DFT results

the In₃Al₂AsSb₄(100) surface (C2) (19.8 Å thick layer) was studied in PBEsol, where its conduction band minimum below the vacuum level equals 4.06 eV.

the MgHgI₂(112̄0) surface (R3̄m) (6.1 Å thick layer) was studied in r²SCAN, where its conduction band minimum below the vacuum level equals 2.65 eV.

the HgZn₂O₃(010) surface (Fdd2) (15.3 Å thick layer) was studied in optB88-vdW, where its conduction band minimum below the vacuum level equals 4.71 eV.

A neutral Bi-on-Te antisite (3-fold site) in a sheet of Bi2Sb2Se3Te3 (20-atom cell) was studied in HISS (remark: doubtful), where its conduction band minimum below the vacuum level equals 4.95 eV.

Within LDA, substitutional Sn on the Pb site in a sheet of CaPb₂O₂Cl₂ (site fraction 1/10) (remark: doubtful) is found to have a conduction band minimum below the vacuum level of 3.74 eV.

The (010) surface of HgZn4SeTe4 (Cm) (4.3 Å film) was studied in HSE06, where its conduction band minimum below the vacuum level equals 3.02 eV.

Within r²SCAN, the Sr₂La₂O₅(001) surface (Cmce) (10.2 Å thick layer) is found to have a conduction band minimum below the vacuum level of 1.02 eV.

Within HISS, the tricalcium aluminate(101) surface (I4/mmm) (7.2 Å thick layer) is found to have a conduction band minimum below the vacuum level of 1.54 eV.

the Cd₄AsSe₂I(100) surface (I4̄2m) (15.6 Å thick layer) was studied in LDA, where its conduction band minimum below the vacuum level equals 4.45 eV.

Within HSE06, the Ga₅P₄As(100) surface (I4̄m2) (7.8 Å thick layer) is found to have a conduction band minimum below the vacuum level of 3.86 eV.

The (11-20) surface of Ga3AlAs3Sb (R3m) (8.2 Å film) was studied in HSEsol, where its conduction band minimum below the vacuum level equals 3.90 eV.

The (110) surface of CuSbS2 (C2/c) (4.9 Å film) was studied in SOGGA, where its conduction band minimum below the vacuum level equals 4.25 eV. As measured, CuSbS2 (phase not stated) has an electron affinity of 3.43 eV (measured ionisation energy minus 300 K indirect gap, XPS and optical absorption).

the InGa₂P₂Sb(010) surface (Imm2) (10.3 Å thick layer) was studied in mTASK, where its conduction band minimum below the vacuum level equals 3.48 eV.

Within LDA, an isolated sheet of WMoSSe₃ (P2₁/m) (2-layer stack) is found to have a conduction band minimum below the vacuum level of 3.75 eV.

Within r2SCAN+SOC, the BaTlSb(101̄0) surface (P6₃mc) (12.6 Å thick layer) is found to have a conduction band minimum below the vacuum level of 2.84 eV.

Within LDA, the KZrSe₂F(010) surface (P2₁/m) (3.8 Å thick layer) is found to have a conduction band minimum below the vacuum level of 4.17 eV.

The (010) surface of Cd4HgS4Se (Imm2) (6.3 Å film) was studied in r²SCAN, where its conduction band minimum below the vacuum level equals 4.15 eV.

Within r²SCAN, the (11-20) surface of KScS2 (R-3m) (5.7 Å film) is found to have a conduction band minimum below the vacuum level of 2.75 eV.

The (10-10) surface of Sc2S3 (R-3c) (5.5 Å film) was studied in r2SCAN+rVV10, where its conduction band minimum below the vacuum level equals 4.80 eV.

An isolated sheet of HfSHBr (R3m) (2-layer stack) was studied in LDA (remark: doubtful), where its conduction band minimum below the vacuum level equals 6.12 eV.

Within HSE12s, the Li₃LaAs₂(101̄0) surface (P3̄m1) (18.7 Å thick layer) is found to have a conduction band minimum below the vacuum level of 3.58 eV.

the SrGeTeO₆(112̄0) surface (P312) (5.1 Å thick layer) was studied in HSE06, where its conduction band minimum below the vacuum level equals 3.20 eV.

the Rb₂BaSn₂Se₄(100) surface (C2/m) (8.1 Å thick layer) was studied in r²SCAN, where its conduction band minimum below the vacuum level equals 3.16 eV.

Within HSE06, the LaYBi₂(112̄0) surface (R3̄m) (4.5 Å thick layer) is found to have a conduction band minimum below the vacuum level of 3.25 eV.

Within PBEsol, the RbKMgH₄(100) surface (I4mm) (6.1 Å thick layer) is found to have a conduction band minimum below the vacuum level of 1.07 eV.

Within r2SCAN+D3(BJ)-ATM, the tetragonal zircon BVO(100) surface (3.7 Å thick layer) is found to have a conduction band minimum below the vacuum level of 4.04 eV.

Within r²SCAN, the AgHg₂AlSe₄(100) surface (I4̄2m) (12.0 Å thick layer) is found to have a conduction band minimum below the vacuum level of 4.92 eV.

The (100) surface of ScTaCo2Bi2 (Pmn21) (8.6 Å film) was studied in PBEsol, where its conduction band minimum below the vacuum level equals 4.02 eV.

Within HLE17, the manganese(II) pyroarsenate(110) surface (C2/m) (10.4 Å thick layer) (remark: not the ground state) is found to have a conduction band minimum below the vacuum level of 5.49 eV.

the CaMg₂PBi(112̄0) surface (P3m1) (6.7 Å thick layer) was studied in HISS, where its conduction band minimum below the vacuum level equals 3.40 eV.

Within r2SCAN+rVV10, the (001) surface of Rb2ZrCl2I4 (C2/m) (6.4 Å film) is found to have a conduction band minimum below the vacuum level of 3.82 eV.

Within r²SCAN, the (100) surface of CdZn2SSe2 (I-4m2) (8.0 Å film) is found to have a conduction band minimum below the vacuum level of 3.83 eV.